Computed values

We ran PBE+U+D3(BJ) on CuInF4 (space group C2/m) (remark: doubtful) and found that its lowest optical-branch frequency at the BZ center (negative for an imaginary mode) is -26.61 cm-1. When ordered Ge₀.₅Si₀.₅O₂ (1 0 0) (space group P4̄2₁m, #113) (8.7 Å film) is calculated with DFT (r2SCAN) (remark: doubtful: it includes the strain energy of another functional's geometry), the surface energy is 1.27 J/m2. We ran DFT (PBEsol) on PbSiGe₂ (112̄0) (space group R3m, #160) (4.2 Å film) and found that its IP is 4.71 eV. When a neutral missing Te atom in wurtzite magnesium telluride (space group P6₃mc, #186) (36-atom cell, Mg-rich) is calculated with DFT (PBE), the formation energy is 1.85 eV. We ran DFT (r2SCAN) on neutral Li at an interstitial site in zinc silicate-II (28-atom cell, from the pure elements) (remark: doubtful: it includes the strain energy of another functional's geometry) and found that its formation energy is 1.16 eV. We ran DFT (PBE) on a neutral Hf-on-Sn antisite defect in HfSn₂Se₆ (space group C2/m, #12) (27-atom cell) and found that its computed gap between the highest occupied and lowest unoccupied levels is 0.000 eV. When a neutral Mg vacancy (site 1 of 2) in MgZn2O3 (space group P3m1) (36-atom cell) is calculated with DFT (PBEsol) (remark: doubtful: the moment doesn't fit the electron count, so bands are partly filled on this k-mesh), the total magnetic moment per cell is 1.755 μ_B and the largest local magnetic moment (spin contribution) is 0.304 μ_B. When a neutral Se-on-S antisite defect in 2H-MoSSe (space group P6₃mc, #186) (24-atom cell, from the pure elements) is calculated with rev-vdW-DF2, the formation energy is 0.53 eV. We ran PBE0@PBE on beta-silicon nitride (0001) (space group P6₃/m, #176) (4.4 Å film) and found that its computed band gap is 3.35 eV. In the lab, bulk Si3N4 (amorphous) shows a band gap of 5.0 eV (stoichiometric). When ZrWSi (0 1 0) (space group Ima2, #46) (6.2 Å film) is calculated with DFT (PBEsol), the surface energy is 3.01 J/m2. When the (11-20) surface of IrPd (space group R-3m) (6.8 Å film) is calculated with DFT (PBEsol), the average distance from each atom to its closest neighbor is 2.608 angstrom, the height difference between the highest and lowest nuclei in the film is 5.521 angstrom and the shortest interatomic distance d_min is 2.523 angstrom. We ran DFT (PBEsol) on NaLiNb₂O₆ (space group C2/c, #15) and found that its bulk elastic modulus is 80 GPa.